DFT results

CHOH adsorbed on Mo(321) with a precoverage of 1.2 C6H6 nm⁻² (in-plane cell area 1.67 nm²) was studied in RPBE//rev-vdW-DF2 (remark: the same calculation in rev-vdW-DF2 missed its lab check on clean surfaces; the clean surface's cell may differ in width), where its E_ads − E_ads(clean surface), positive if weaker equals -0.11 eV.